DFT results

SnB₂O₃F₂ [P31m, trigonal], point defect Al_Sn, sublattice concentration 1/8
functional: MACE-MPA-0 (machine-learned potential)
remark: doubtful: it includes the strain energy of another functional's geometry
substitution energy: -0.69 eV

Hf₂Pt₃S₇Se₃, isolated sheet
functional: DFT (r2SCAN)
remark: doubtful
ionization energy: 5.72 eV

(110)-oriented Cs₂RuCl₆ surface [Fm3̄m, cubic], d_slab = 3.6 Å
functional: DFT (r2SCAN)
largest spin moment on one atom: 1.470 μB

(101̄1)-oriented ilmenite-type ZnGeO₃ surface [R3̄, rhombohedral], d_slab = 16.5 Å
functional: HSEsol
calculated smallest direct gap: 3.555 eV

AuAg3In8 [Pm-3m], (111) surface, 7.6 Å film
functional: r²SCAN+SOC
work function: 4.02 eV

Sr₃Ga₂GeSi [C2, monoclinic], point defect As_Ge, sublattice concentration 1/5
functional: hybrid DFT (HSE06)
density of states within about 0.4 eV of the Fermi level: 0.259 states/eV per atom

MgCd3Te4 [Cm], (010) surface, 4.6 Å film
functional: hybrid DFT (HSE06)
mean distance to the nearest neighbour: 2.747 Å
distance between the film's outermost nuclei: 2.855 Å
shortest distance between two atoms: 2.728 Å

Be₂La₂O₅ [C2/c, monoclinic], point defect Br_O (site 3 of 4), sublattice concentration 1/20
functional: hybrid DFT (HSE06)
calculated widest gap near the Fermi level: 4.109 eV
calculated gap between filled and empty levels: 1.007 eV
net spin moment of the cell: 1 μB
largest spin moment on one atom: 0.147 μB